- orthorhombic Mn₂LaSiN (space group Cmcm, no. 63), (100) surface plane, t_film = 3.8 Å: r2SCAN+SOC (remark: not the ground state) electronic DOS in a window of about ±0.2 eV centered on the Fermi energy 0.686 states/eV per atom, maximum spin magnetic moment on a single atom 2.901 Bohr magnetons, maximum absolute local orbital moment 0.011 Bohr magnetons
- rhombohedral AlCo₂Fe₂ (space group R3̄m, no. 166): DFT (r2SCAN) electronic DOS in a window of about ±0.2 eV centered on the Fermi energy 0.430 states/eV per atom, spin polarisation near the Fermi level -27.36 %, maximum spin magnetic moment on a single atom 2.794 Bohr magnetons
- hexagonal Al₆FeGe₂ (space group P6̄2m, no. 189): hybrid DFT (HSE06) electronic DOS in a window of about ±0.2 eV centered on the Fermi energy 0.230 states/eV per atom
- monoclinic AlNi₂P (space group P2₁/c, no. 14), (010) surface plane, t_film = 13.6 Å: DFT (r2SCAN) electronic DOS in a window of about ±0.2 eV centered on the Fermi energy 0.389 states/eV per atom